Task: estimate the GFN1-xTB (tight binding) result for CuAu-ordered GaAs0.5P0.5 (remark: without LO-TO splitting).
Answer: highest optical phonon frequency at Γ 296 cm⁻¹

Task: estimate the MACE-MPA-0 (machine-learned potential) result for Ca2Zn3O5 [R3m] (remark: without LO-TO splitting).
Answer: highest optical phonon frequency at Γ 544 cm⁻¹

Q: What does MACE-MPA-0 (machine-learned potential) give for Cs2SnCdCl6 [P4/mmm] (on the lattice of Cs2SnGeCl6) (remark: without LO-TO splitting)?
A: The highest optical phonon frequency at Γ is 229 cm⁻¹.

Task: estimate the PBEsol result for As2GaN3 [P3m1, trigonal] (remark: without LO-TO splitting).
Answer: highest optical phonon frequency at Γ 799 cm⁻¹

Q: What does PET-OMat-S (machine-learned potential) give for Sn4CSi3 [Pmm2, orthorhombic] (remark: without LO-TO splitting)?
A: The highest optical phonon frequency at Γ is 441 cm⁻¹.

Task: estimate the SevenNet-l3i5 (machine-learned potential) result for AlB2-type niobium diboride [P6/mmm, hexagonal] (remark: without LO-TO splitting).
Answer: highest optical phonon frequency at Γ 795 cm⁻¹

Q: What does CHGNet 0.3.0 (machine-learned potential) give for delta-hafnium nitride (P = 4 GPa) (remark: without LO-TO splitting)?
A: The highest optical phonon frequency at Γ is 261 cm⁻¹.

Q: What does PET-OMAD-S+D3(BJ) (machine-learned potential) give for HfPtSe4 [P2/m, monoclinic] (remark: without LO-TO splitting)?
A: The highest optical phonon frequency at Γ is 231 cm⁻¹.